{"compound": "Sc3Ru2Ga", "space_group": "P4/mmm", "system": "-1% biaxial strain in the (001) plane", "method": "MACE-MPA-0 (machine-learned potential)", "energy relative to the unstrained cell [meV/atom]": 2.439, "mean in-plane stress, positive in tension [GPa]": -2.285}
{"compound": "tetragonal Fe4Hf5Ge", "space_group": "P4/mmm, No. 123", "method": "DFT (PBEsol)", "density of states within about 0.2 eV of the Fermi level [states/eV per atom]": 0.471}
{"compound": "Zr3AlS", "space_group": "Cmcm", "method": "HSEsol", "density of states within about 0.2 eV of the Fermi level [states/eV per atom]": 0.475}
{"compound": "Hf3Si3N8", "space_group": "C2", "method": "revPBE0", "computed smallest direct gap [eV]": 3.720}
{"compound": "tetragonal NiCo2Ru2", "space_group": "I4mm, No. 107", "method": "DFT (PBEsol)", "elastic constant C13 [GPa]": 192.0, "elastic constant C33 [GPa]": 382.9, "elastic constant C44 [GPa]": 201.7, "largest spin moment on one atom [μB]": 0.750, "Poisson's ratio (Hill average)": 0.250, "longitudinal speed of sound in a polycrystal [km/s]": 6.457}
{"compound": "orthorhombic Co6Mn5Si", "space_group": "Immm, No. 71", "method": "DFT (PBEsol)", "density of states within about 0.4 eV of the Fermi level [states/eV per atom]": 0.678, "spin polarisation near the Fermi level [%]": 74.12, "largest spin moment on one atom [μB]": 2.701}
{"compound": "orthorhombic SnIrMn2Sc3Ge2", "space_group": "Amm2, No. 38", "system": "+1.5% axial strain in the [010] direction", "method": "PBEsol+DMFT", "largest lasting moment of a d shell in the paramagnet [μB]": 2.968, "largest instantaneous moment of a d shell [μB]": 3.249}
{"compound": "B3 MgSe", "system": "shear strain of +3.38% between the [001] and [110] directions", "method": "DFT (PBEsol)", "electron effective mass [m_e]": 0.18}